Calculated properties

## Nb2WCrC2 in P4mm
PET-OMat-S (machine-learned potential) results
bulk modulus B: 260 GPa

## CuRhF6 in P-31c
DFT (PBEsol) results
bulk modulus B: 59 GPa

## AlCo<sub>3</sub>Zr<sub>2</sub> in P6<sub>3</sub>/mmc
PET-OMat-S (machine-learned potential) results
bulk modulus B: 160 GPa

## BiGaPd<sub>2</sub>Ti<sub>2</sub> in I-42d
DFT (PBEsol) results
bulk modulus B: 125 GPa

## BiCuCa in P6<sub>3</sub>mc
MACE-MPA-0 (machine-learned potential) results
bulk modulus B: 45 GPa

## Ga8As3PSb4 in R-3m
MACE-MPA-0 (machine-learned potential) results
bulk modulus B: 53 GPa

## Sr<sub>2</sub>SH<sub>2</sub> in P-3m1
DFT (PBEsol) results
bulk modulus B: 45 GPa

## RuY<sub>3</sub>Ba in P6<sub>3</sub>/mmc
DFT (PBEsol) results
bulk modulus B: 31 GPa

## Ga<sub>4</sub>CuIr<sub>2</sub>Sr in R-3m
DFT (PBEsol) results
bulk modulus B: 90 GPa

## RhRu<sub>3</sub> in Imm2
DFT (PBEsol) results
bulk modulus B: 336 GPa

## Al<sub>4</sub>NiYGe<sub>2</sub> in R-3m
DFT (PBEsol) results
bulk modulus B: 93 GPa

## Pt<sub>2</sub>Ni<sub>6</sub>Zr in Immm
EAM (force field) results
bulk modulus B: 177 GPa

## SnAl<sub>4</sub>SiSe<sub>2</sub> in I-4
PET-OMAD-S+D3(BJ) (machine-learned potential) results
bulk modulus B: 59 GPa

## MnGa3 in P42/mnm
r2SCAN meta-GGA results
bulk modulus B: 108 GPa

## PdNiPt<sub>4</sub>Fe<sub>8</sub> in Amm2
SevenNet-l3i5 (machine-learned potential) results
bulk modulus B: 236 GPa

## FeMnGe in Pmmn
DFT (PBEsol) results
bulk modulus B: 161 GPa

## Nb4CoNi7 in P-3m1
PET-OMat-S (machine-learned potential) results
bulk modulus B: 198 GPa

## InAu<sub>8</sub> in I4/mmm
r2SCAN meta-GGA results
bulk modulus B: 143 GPa

## Zr<sub>4</sub>Se<sub>2</sub>TeS<sub>5</sub> in Cm
r²SCAN+D3(BJ) results
bulk modulus B: 33 GPa

## Ba<sub>2</sub>SeH<sub>2</sub> in P-3m1
BLYP results
bulk modulus B: 29 GPa

## AlCuPt<sub>2</sub> in I4/mmm
DFT (PBEsol) results
bulk modulus B: 221 GPa

## Fe4Pt5Ni in P4/mmm
r2SCAN meta-GGA results
bulk modulus B: 219 GPa

## InNbTaC in P-6m2
PET-OMat-S (machine-learned potential) results
bulk modulus B: 154 GPa

## GaCo<sub>2</sub>Y<sub>2</sub> in Cmmm
r2SCAN meta-GGA results
remark: doubtful
bulk modulus B: 79 GPa